According to HSE06+D3(BJ)//r2SCAN+rVV10, a supported Pd_6 cluster on bare AlN(10-10) (adsorption only, no surface reaction) (remark: the same calculation in r2SCAN+rVV10 missed its lab check; a larger cell may hold a lower, longer shape; the program warned about an electronic state) has an energy of the heaped or upright form less the flat-lying form of 0.04 eV. According to LAK on r2SCAN geometries, an O atom (neighbours Ga at 1.97 Å (which has 3 O), In at 2.20 Å (5 O), In at 2.23 Å (4 O), In at 2.37 Å (6 O); 2.64 Å from the defect) at an O vacancy (charge +1; the missing O was bonded to 1 In, 1 Ga and 2 Zn; nearest metals Ga at 1.8 Å, Zn at 1.9 Å, In at 2.5 Å, Zn at 2.8 Å and Ga at 3.6 Å) in a-InGaZnO$_4$ (cooling rate 3 K/ps) (remark: a learned potential made the glass; it may ionize in a larger cell; this form is never the stable one in HSE06) has a local s spin magnetization inside the PAW sphere of 0.010 electrons and a p-orbital spin population in the atom's PAW sphere of 0.046 electrons. According to r2SCAN-D4//ωB97X-D3(BJ), the gas-phase dissociation Hf(iPr)Cl3 → HfCl3 + iPr (remark: not checked against measurements) has a dissociation energy at 0 K of 2.81 eV. At the PBE0-D3(BJ)//ωB97X-D3(BJ) level, gaseous Si(nBu)Cl2 (name: butyldichlorosilicon) (remark: not checked against measurements) shows a VIE of 8.13 eV, an adiabatic IE of 6.76 eV, a vertical electron affinity (VEA) of 1.17 eV and a VDE of the anion of 2.80 eV.